Calculated properties

Within r2SCAN, yttrium and molybdenum co-doped HfO2, monoclinic P21/c polymorph, 6.25% and 3.12% of cation sites respectively (stress-free, one quasi-random Hf29Y2MoO64 cell) is found to have a mean static dielectric constant at fixed strain of 18.6, a lowest principal clamped static permittivity ε^S of 15.0, a second-largest principal static permittivity at constant strain of 19.3 and a highest principal static k value at fixed strain of 21.5.

The recoil ejection of HfCl4 from the surface of reconstructed clean monoclinic HfO2(001) in which each replaced O then gave way to 2 Cl, at 5.7 per nm² (kick along the outward normal to the group HfCl4 as a whole with ligands that it shared with its neighbours, which has 1 Hf-O and 2 Cl-Hf bonds to the surface and whose Hf lies 1.98 Å below the highest atom, 1.06 nm² cell at 0 K, one trajectory after a recoil of 3.703 eV) was studied in r2SCAN molecular dynamics (remark: may be off, as the trajectory didn't conserve energy well), where its maximum substrate atom displacement at the moment of HfCl4 escape equals 0.29 Å.

Within rev-vdW-DF2, the decomposition of surface-bound CH3CH to surface-bound CH2CH and hydrogen adatom on Ir(100) (remark: not checked against measurements) is found to have a ΔE_rxn (species adsorbed separately) of -0.51 eV.

the elementary step SiH3SiH2* → SiH3* + SiH2* over (Ni,Si)-terminated NiSi(010) indexed with b < a < c was studied in optB88-vdW//rev-vdW-DF2 (remark: not checked against measurements; a pose with a barely broken bond is lower), where its ΔE_rxn (species adsorbed separately) equals -0.46 eV.

An O atom (bonded to 1 In and 3 Zn; 2.56 Å from the defect) at an O vacancy with one H 2.3 Å away (charge -1; as H on metal; the missing O was bonded to 1 In and 3 Zn; the metals nearest to the vacant site are In at 1.5 Å, Zn at 1.7 Å, Zn at 1.9 Å, Zn at 2.4 Å and Zn at 3.4 Å) in amorphous In-Zn-O with In:Zn = 1:1 was studied in r2SCAN (remark: not checked against measurements; a learned potential made the glass; it may ionize in a larger cell; metals trap two of the electrons, and in HSE06 such forms are almost never as stable as charge +1; without the cell's charged background, about 0.2 eV higher per unit of positive charge; with the core hole its sign may differ), where its ΔEB(O 1s, initial state) with respect to the pristine-film O average equals -0.11 eV and its initial-state ΔBE(O 1s) vs. the same atom without the defect equals -0.01 eV.

Within r2SCAN-D4//ωB97X-D3(BJ), the post-reaction complex of the ligand exchange WH(CH3)5 + AlH3 → WH2(CH3)4 + AlH2(CH3) in the gas phase (singlet) (remark: not checked against measurements) is found to have a relative enthalpy at 298 K (vs. separated reactants) of -209.6 kJ mol⁻¹.

the forward reaction of the aqueous equilibrium Si(OH)3(N(CH3)(SiH3)) + H2O ⇌ SiH3(NHCH3) + Si(OH)4 (undissociated molecules at 1 mol/L in pure water, no explicit solvent) was studied in LC-ωPBE-D3(BJ)/SMD//B3LYP-D4 (remark: checked against only a few measurements), where its Gibbs free energy of reaction at 25 °C equals -40.9 kJ mol⁻¹.

Within HSE06 on r2SCAN geometries, an H atom (neighbours Ga at 1.63 Å (which has 3 O), In at 1.99 Å (4 O); nearest O at 2.45 and 2.65 Å) at an O vacancy holding one H (charge 0; as H on metal; the missing O was bonded to 1 In and 2 Ga; nearest metals In at 2.1 Å, Ga at 2.1 Å, Ga at 2.2 Å, Ga at 3.1 Å and In at 3.4 Å) in amorphous In-Ga-O with In:Ga = 1:1 (remark: a learned potential made the glass; this form is never the stable one in HSE06) is found to have an atomic s spin population ρs in the PAW sphere of 0.005 electrons.

Within PBEsol on HSE06 geometries, a H–Y defect pair (H(i)–Y(Zr)) in ordered Hf0.5Zr0.5O2 (Pc, no. 7) (polar orthorhombic phase, Hf and Zr in alternate (001) planes, charge -1, spin 1/2, about C1 symmetry, nucleus: Zr with 7 O at 2.11 to 2.28 Å and 1 H at 2.50 Å, with the most spin) (remark: hardly checked against measurements for such a metal; this charge is never the stable one; much of the isotropic part may be the PAW potential's error; the isotropic part is numerically unsure by about 3 MHz; the orbital term is left out, and may be large; the isotropic part lacks core polarization) is found to have a ⁹¹Zr Fermi contact term A_iso of 30.2 MHz.

The band of the symmetric C-H stretch of CH3 bonded to Si (3 modes per cell) at the reacting site before the step O-SiMe3* + MoO2Cl2 → O-MoO2Cl* + SiMe3Cl (earlier: SiMe3(NMe2) binds at O-H and loses NMe2 as HNMe2) on α-cristobalite SiO2(101) with a single-silanol density of 4.9 nm⁻² (1.6 nm² cell) was studied in PBEsol (remark: not checked against measurements), where its IIR per cell (E ⊥ surface) equals 1.6 km/mol.

(001)-oriented polar orthorhombic Hf0.5Zr0.5O2 (space group Pca2_1) between short-circuited tantalum-terminated TaN(111) electrodes (8 cation planes thick, ordered alloy, rock-salt TaN strained to fit the film, abrupt single-domain model, polarization counted from cubic fluorite, with 1/2 N added for each outermost cation at its top interface, polarized away from the top interface) was studied in r2SCAN+rVV10 (remark: the same calculation in HSE06 missed its lab check; an electrode reconstructed), where its n-type Schottky barrier with polarisation pointing away from the interface equals 1.05 eV, its electron Schottky barrier height with polarization pointing toward the interface equals 1.84 eV, its Schottky barrier for holes ΦBp (P away from the contact) equals 3.58 eV and its EF − EV at the interface that the polarisation points towards equals 2.79 eV.

Within HSE06 on r2SCAN geometries, an O atom (bonded to 2 In and 1 Ga; 3.09 Å from the defect) at an O vacancy holding two H (charge +2; as one H on metal and a hydroxyl; the missing O was bonded to 3 Ga; nearest metals Ga at 1.9 Å, Ga at 1.9 Å, Ga at 3.1 Å, Ga at 3.8 Å and Ga at 3.9 Å) in amorphous In-Ga-O with In:Ga = 1:5 (remark: such values missed their lab check; a learned potential made the glass) is found to have a nuclear quadrupole coupling constant C_Q of ¹⁷O of 5.45 MHz.